| compound | system | theory | remark | result |
|---|---|---|---|---|
| Q³ α-cristobalite SiO2(101) surface (4.9 SiOH nm⁻²) | band of the torsion of OH bonded to Si (one mode per cell) at the reacting site before the step O-Hf(OMe)3* → O-HfH(OMe)2* + H2C=O (earlier: Hf(OMe)4 monomer binds at O-H and loses OMe as MeOH), cell area 1.6 nm² | DFT (PBEsol) | not checked against measurements | IR intensity per cell with the field normal to the surface 0.2 km/mol |
| amorphous Si3N4 with 4.3 NH2 and 4.3 NH per nm² | band of the Si-N stretch of NH bonded to Hf and Si (one mode per cell) at the reacting site after the step N-H* + Hf(NMe2)4 → N-Hf(NMe2)3* + HNMe2, 1.2 nm² cell | r2SCAN+rVV10 | not checked against measurements; one small patch, and a learned potential made the glass; the product may have lower forms | IR intensity per cell with the field normal to the surface 58 km/mol |
| Ir(111), with a quarter layer of O in fcc hollows (2×2) | band of the C-H stretch of CH2 bonded to two C (the highest in wavenumber of 3 such; 2 modes per cell) at the reacting site after the step Ru(EtCp)2 → C14H17Ru* + H* (Ru(EtCp)2 dissociates at a C-H bond of an ethyl's CH3), cell area 1.0 nm² | r2SCAN+rVV10 | not checked against measurements; the product may have lower forms | IR intensity per cell with the field normal to the surface 0.0 km/mol |
| bare Ru(0001) | band of the rock of CH3 bonded to N (mixed with the antisymmetric N-C stretch of CH3 bonded to N; the 3rd highest in wavenumber of 3 such; 2 modes per cell) at the reacting site before the step NMe2* → MeN=CH2* + H* (earlier: NMe2 is adsorbed alone), 1.0 nm² cell | DFT (PBEsol) | not checked against measurements | IR intensity per cell with the field normal to the surface 0.0 km/mol |
| Si(001)-2×1 surface without adsorbates | band of the twist of GeH2 bonded to two Ge (one mode per cell) at the reacting site after the step Ge2H6(g) → Ge2H5* + H* (at the two atoms of one dimer (bare Ge and bare Ge)), cell area 2.4 nm² | r2SCAN+rVV10 | not checked against measurements; the product may have lower forms | IR intensity per cell with the field normal to the surface 0.7 km/mol |
| O-covered Mo(110) (2×1, 0.5 ML, threefold hollows) | band of the N-N stretch of NH2 bonded to Mo and N (mixed with the wag of NH2 bonded to Mo and N; one mode per cell) at the reacting site after the step N2H4 → NHNH2* + H* (N2H4 dissociates at a bond to H), cell area 1.1 nm² | DFT (PBEsol) | not checked against measurements; the product may have lower forms | IR intensity per cell with the field normal to the surface 21 km/mol |
| (0001)-oriented α-Al2O3 with a hydroxylated surface (15.3 bridging OH sites/nm²) | band of the bend of OH bonded to two Al (mixed with the antisymmetric Mo-F stretch of F bonded to Mo; the 7th highest in wavenumber of 7 such; one mode per cell) at the reacting site before the step O-H* + (O)2MoF4* → (O)3MoF3* + HF (earlier: MoF6 binds at O-H and loses F as HF, then the grafted group loses F as HF to another O-H), cell area 1.4 nm² | DFT (PBEsol) | not checked against measurements; less sure, as it couples to atoms that were held; rough, from few k-points | IR intensity per cell summed over both in-plane directions 240 km/mol |
| clean (111) surface of rhodium | band of the bend of CH bonded to two C and Co (the 2nd highest in wavenumber of 6 such; one mode per cell) at the reacting site after the step CoCp(CO)2 → Co(C5H5)(CO)* + CO*, cell area 1.0 nm² | r2SCAN+rVV10 | not checked against measurements; the product may have lower forms | IR intensity per cell with the field normal to the surface 0.0 km/mol |
| clean Si0.25Ge0.75(001)-2×1 | band of the rock of BH2 bonded to Si (one mode per cell) at the reacting site after the step BH3(g) → BH2* + H* (at the two atoms of one dimer (bare Si and bare Si)), cell area 2.5 nm² | rev-vdW-DF2 | not checked against measurements; the product may have lower forms | IR intensity per cell with the field normal to the surface 0.0 km/mol |
| saturated AlN(10-10) with one Al–OH bond per topmost Al and one N–H bond per topmost N | band of the bend of OH bonded to Al (mixed with the Al-O stretch of OH bonded to Al; the higher in wavenumber of 2 such; one mode per cell) at the reacting site after the step O-H* + MoO2Cl2 → O-MoO2Cl* + HCl, cell area 0.9 nm² | DFT (PBEsol) | not checked against measurements; the product may have lower forms; rough, from few k-points | IR intensity per cell summed over both in-plane directions 98 km/mol |
| hydroxylated m-HfO2(-111) (2.3 terminal OH and 2.3 μ-OH per nm²) | band of the antisymmetric C-H stretch of CH3 bonded to In (4 modes per cell) at the reacting site after the step O-H* + InMe3 → O-InMe2* + CH4, cell area 1.3 nm² | rev-vdW-DF2 | not checked against measurements; the product may have lower forms | IR intensity per cell with the field normal to the surface 11 km/mol |
| H:Si0.5Ge0.5(100)-2×1 with both atoms of every dimer singly H-terminated | band of the rock of CH3 bonded to C (mixed with the rock of CH2 bonded to C and N; one mode per cell) at the reacting site after the step Si-H* + Hf(NEtMe)4 → Si-Hf(NEtMe)3* + HNEtMe, cell area 1.2 nm² | r2SCAN+rVV10 | not checked against measurements; one random arrangement of the alloy; the product may have lower forms | IR intensity per cell with the field normal to the surface 0.2 km/mol |
| amorphous InGaZnO4 with 6.9 OH per nm² | band of the Ga-O stretch of O bonded to Ga and Mo (mixed with the Mo-O stretch of O bonded to Ga and Mo; one mode per cell) at the reacting site before the step O-H* + O-MoO2Cl* → (O)2MoO2* + HCl (earlier: MoO2Cl2 binds at O-H and loses Cl as HCl), 1.2 nm² cell | DFT (PBEsol) | not checked against measurements; one small patch, and a learned potential made the glass; less sure, as it couples to atoms that were held; rough, from few k-points | IR intensity per cell summed over both in-plane directions 8.4 km/mol |
| bare hexagonal La2O3(0001) | band of the rock of CH3 bonded to Si (mixed with the antisymmetric Si-C stretch of CH3 bonded to Si; the lower in wavenumber of 2 such; 2 modes per cell) at the reacting site after the step SiMe3(NMe2) → SiMe3* + NMe2*, 1.2 nm² cell | rev-vdW-DF2 | not checked against measurements; the product may have lower forms | IR intensity per cell with the field normal to the surface 0.5 km/mol |